DFT results

Task: estimate the GGA-PBEsol result for manganese incorporated on the molybdenum sublattice (Mn(Mo)) (site 2 of 3) in TiMo3Ga2C2 (P3m1) (1-in-12 replacement).
Answer: cell length a 3.022 Å, c-axis length 13.06 Å, ⟨d⟩ from the doped site to its 3 NNs 1.995 Å and volumetric strain based on volume per atom -0.649 %

Q: What does r²SCAN give for Sc substituting for Ni in Ni2In3 (P-3m1) (16.7% Sc)?
A: The cell length a is 4.508 Å, the c-axis length is 5.391 Å, the ⟨d⟩ from the doped site to its 11 NNs is 2.870 Å and the volumetric strain based on volume per atom is 7.832 %.